First-principles data

Calculations on the reaction Sc(Me-amd)Cp2* → Sc(Me-amd)(Cp)* + (Cp)* on Al/Sc-terminated Al3Sc(111) precovered with 2.0 (Cp) per nm² (2.03 nm² cell, Me-amd: N,N'-dimethylacetamidinate) with r²SCAN+rVV10//rev-vdW-DF2 (remark: the same calculation in rev-vdW-DF2 missed its lab check on clean surfaces' barriers; the path may rise further; any barrier to entering the layer is left out; only an estimate, as no saddle converged) yield an Ea,app (from the gas-phase reactant) of -0.29 eV.

Calculations on the bond-breaking step Si2H6* → SiH3SiH2* + H* on iodine-precovered molybdenum (321), 6.3 I nm⁻² (1.11 nm² of surface per periodic cell) with RPBE//rev-vdW-DF2 (remark: the layer rearranges into a higher form than its reference, and a lower one may exist; the saddle is mainly another motion than the bond's breaking) yield an Ea,app (from the gas-phase reactant) of 0.09 eV.

Calculations on the reaction N2H4* → 2 NH2* on Rh(211) precovered with 1.7 acac per nm² (1.78 nm² cell, acac: acetylacetonate) with rev-vdW-DF2 (remark: this method missed its lab check on clean surfaces' barriers; any barrier to entering the layer is left out) yield an Ea,app (from the gas-phase reactant) of -1.36 eV.

With RPBE//rev-vdW-DF2, we obtain for the ethylcyclopentadienyl-splitting step Al(CH3CH(CH2)CH3)2(EtCp)* → Al(CH3CH(CH2)CH3)2* + (EtCp)* on the Al-terminated Ni2Al3(10-11) surface (remark: the top lies below the separated reactants or products) an Ea,app (from the gas-phase reactant) of -0.25 eV.

Calculations on SiH2I2* dissociation to SiHI2* + H* on the (10-12) face of Si-terminated NbSi2 carrying 3.9 N(CH3)2 per nm² (1.53 nm² of surface per periodic cell) with optB88-vdW//rev-vdW-DF2 (remark: the same calculation in rev-vdW-DF2 missed its lab check on clean surfaces' barriers; the surface itself rearranges; the layer rearranges into a higher form than its reference, and a lower one may exist; any barrier to entering the layer is left out; only an estimate, as no saddle converged) yield an Ea,app (from the gas-phase reactant) of 0.19 eV.

Calculations on the reaction Si3H8* → SiH3SiH2SiH2* + H* on Ni/Si-terminated NiSi(111) precovered with 6.9 Cl per nm² (1.16 nm² cell) with rev-vdW-DF2 (remark: this method missed its lab check on clean surfaces' barriers; any barrier to entering the layer is left out) yield an Ea,app (from the gas-phase reactant) of -0.26 eV.

With RPBE//rev-vdW-DF2, we obtain for the formation of CH3N(CH2)NH2* and H* from (CH3)2NNH2* on the Ir(111) slab with Cp preadsorbed at a surface density of 1.9 nm⁻² (1.61 nm² of surface per periodic cell) (remark: the layer has a lower arrangement that the search missed; any barrier to entering the layer is left out) an Ea,app (from the gas-phase reactant) of 0.93 eV.

Calculations on SiCl4* → SiCl3* + Cl* on Si-terminated C54-TiSi2(111) with 13.2 F/nm² preadsorbed (1.36 nm² of surface per periodic cell) with rev-vdW-DF2 (remark: this method missed its lab check on clean surfaces' barriers; the layer has a lower arrangement that the search missed; the barrier may be too high, as the path starts above the reactants' lowest state; the surface itself rearranges; counts from the reactant's rearranged layer; the top may be too high, as its layer is in a higher form than the reactant's; the search may have missed a lower arrangement of the layer; may include a further rebuilding of the surface; the layer is metastable) yield an Ea,app (from the gas-phase reactant) of 2.47 eV and a ΔEa,app (covered − clean), with gas-phase reference states of 2.25 eV.

Calculations on the loss of one H atom from adsorbed CH3CH2OH to the Ru(0001) surface, leaving CH3CH2O* and H*, at a PF3 precoverage of 2.9 per nm² (1.02 nm² of surface per periodic cell) with r²SCAN+rVV10//rev-vdW-DF2 (remark: the same calculation in rev-vdW-DF2 missed its lab check on clean surfaces' barriers; any barrier to entering the layer is left out) yield an Ea,app (from the gas-phase reactant) of -0.28 eV.

Calculations on the reaction AlH3(N(CH3)3)* → AlH2(N(CH3)3)* + H* on Al-terminated Al3Ta(110) precovered with 7.2 CH3 per nm² (1.4 nm² of surface per periodic cell) with optB88-vdW//rev-vdW-DF2 (remark: the same calculation in rev-vdW-DF2 missed its lab check on clean surfaces' barriers; the layer has a lower arrangement that the search missed; any barrier to entering the layer is left out; only an estimate, as no saddle converged) yield an Ea,app (from the gas-phase reactant) of -1.01 eV.

With r²SCAN+rVV10//rev-vdW-DF2, we obtain for the reaction AlH3(N(CH3)3)* → AlH3* + N(CH3)3* on Al-terminated θ-CuAl2(001) precovered with 3.3 (Cp) per nm² (1.83 nm² of surface per periodic cell) (remark: the same calculation in rev-vdW-DF2 missed its lab check on clean surfaces' barriers; the barrier may be far too high, as the path may not begin at the reactant's lowest pose; the saddle has no imaginary mode on a rigid slab; the surface itself rearranges; the layer rearranges into a higher form than its reference, and a lower one may exist; the search may have missed a lower arrangement of the layer; any barrier to entering the layer is left out) an Ea,app (from the gas-phase reactant) of -0.29 eV.

Calculations on the elementary step Si3H8* → SiH3SiH2SiH2* + H* on the Si termination of tetragonal WSi2(112) at 8.0 nm⁻² Cl precoverage (1.24 nm² of surface per periodic cell) with rev-vdW-DF2 (remark: this method missed its lab check on clean surfaces' barriers; the layer has a lower arrangement that the search missed; the surface itself rearranges; counts from the reactant's rearranged layer; the top may be too high, as its layer is in a higher form than the reactant's; may include a further rebuilding of the surface; any barrier to entering the layer is left out) yield an Ea,app (from the gas-phase reactant) of 0.23 eV.